Calculated properties

Compound & Symmetry & Case & Functional & Remark & Work function [eV] \\
\hline
tetragonal Au₂Sn & I4/mmm, #139 & (101) facet, 13.6 Å film & DFT-r2SCAN & - & 4.4 \\
rhombohedral FeIr₂Pd & R3m, #160 & (112̄0) facet, 6.7 Å film & DFT-r2SCAN & - & 4.6 \\
Ni3GeSi & P-6m2 & (11-20) surface, 5.7 Å film & vdW-DF & - & 4.6 \\
SrMg₂Ag₄ & - & thin film exposing the (100) face, about 11 Å thick (on the ordered crystal's own axes) & vdW-DF2 & - & 4.4 \\
LaAgCu & - & thin film exposing the (110) face, about 8 Å thick (on the ordered crystal's own axes) & BEEF-vdW & - & 2.7 \\
trigonal SrLaCu₂As₂ & P3̄m1, #164 & (112̄0) facet, 4.2 Å film & r2SCAN+SOC & - & 3.0 \\
tetragonal Zr₂Co₂Al & P4/mbm, #127 & (100) facet, 3.4 Å film & SOGGA & - & 3.2 \\
Rb2VCl3F & Immm & (100) surface, 10.5 Å film & DFT-PBEsol & not the ground state & 2.2 \\